Computed values

Within r2SCAN, palladium at the Σ5 (310)[001] symmetric tilt grain boundary in fcc iridium (areal solute density 1/0.94 nm⁻²) (remark: this method missed its lab check) is found to have a solute binding energy at the most stable site relative to a substitutional site in bulk Ir, negative if bound of -0.62 eV. Within r2SCAN, P at the coherent Ir(111)/Ru(0001) interface (one impurity atom per 0.77 nm² at the lowest-energy interstitial site, commensurate at 1:1 surface unit cells, relative rotation 0°, Ru slab under 0.5% and 0.5% strain) (remark: not checked against measurements; an idealized interface, with no sites tried inside the Ru) is found to have a segregation energy ΔE_seg from a bulk Ir substitutional site (negative if bound) of 1.43 eV.